NiCp2 adsorbed on α-cristobalite SiO2(101) with 2.4 OSiMe3 and 2.4 OH per nm², molecular adsorbate, areal density 0.61 nm⁻²; HSE06-D3//r2SCAN+rVV10 (remark: not checked against measurements; one of several forms of this termination; at best metastable, as a reacted form is lower in r2SCAN+rVV10); adsorption energy E_ads (negative = exothermic): -0.48 eV